According to TM, the (010) surface of monoclinic Y$_{6}$C$_{2}$PS$_{3}$ in C2/m (11.3 Å thick layer) has a near-Fermi-level density of states (DOS, window half-width ≈ 0.2 eV) of 0.491 states/eV per atom.
According to vdW-DF, the (110) surface of Zr2TiAu in P4/mmm (8.8 Å film) has a near-Fermi-level density of states (DOS, window half-width ≈ 0.2 eV) of 1.260 states/eV per atom.
According to r2SCAN, the (100) surface of Hf5N4 in I4/m (3.5 Å film) has a near-Fermi-level density of states (DOS, window half-width ≈ 0.2 eV) of 0.588 states/eV per atom.
According to LDA, hexagonal lanthanum palladium silicide (LaPdSi) in P6$_{3}$/mmc has a near-Fermi-level density of states (DOS, window half-width ≈ 0.2 eV) of 0.888 states/eV per atom.